First-principles data

According to DFT-LDA, Cd₂PI in R3m ((0001) plane strained biaxially by -1%) has a lowest optical phonon at the zone centre (negative if imaginary) of 30.22 cm⁻¹.